First-principles data

O-deficient, Ni-doped monoclinic Hf0.5Zr0.5O2 (P21/c), 9.38% of cation sites holding Ni and 4.69% of O sites empty for charge neutrality, fully relaxed, single Zr15Hf14Ni3O61 SQS by r2SCAN+rVV10 → mean net Bader charge of Ni 1.30 e, mean net Bader charge of Hf 2.71 e, mean net Bader charge of Zr 2.67 e, mean net Bader charge of O -1.34 e
cubic nickel monoaluminide (space group Pm-3m) by DFT-r2SCAN → mean Bader charge on nickel -1.94 e, mean Bader charge on aluminum 1.94 e
O-deficient, Ni-doped monoclinic ZrO2 (P21/c), 9.38% of cation sites holding Ni and 4.69% of O sites empty for charge neutrality, fully relaxed, single Zr29Ni3O61 SQS by r2SCAN+rVV10 → mean net Bader charge of Ni 1.31 e, mean net Bader charge of Zr 2.67 e, mean net Bader charge of O -1.33 e